α-cristobalite SiO2(101) slab with a surface F density of 4.9 atoms/nm², surface Si atom (bonded to F and 3 O, and to N of the adsorbate; 1.3 Å below the adsorbate-free surface's top heavy atom) beside intact adsorbed N2H4, adsorbed at an areal density of 0.61/nm²; r2SCAN on r2SCAN+rVV10 geometries; initial-state Bader charge of Si (no core hole) 3.24 e; Bader charge on core-ionised Si, counting the hole's positive charge 3.43 e